antiperovskite rubidium auride oxide by r2SCAN+rVV10 shifted to the HSE06 gap → direct absorption at 589 nm 6.9 per μm, efficiency of an ideal solar cell 0.5 μm thick by direct absorption 28.5 %
Sc10C3Bi4 (space group #139) by r2SCAN → absorption of a small sphere in water (400 to 700 nm) 13 μm²/μm³, absorption of a small sphere in water (700 to 1350 nm) 9.9 μm²/μm³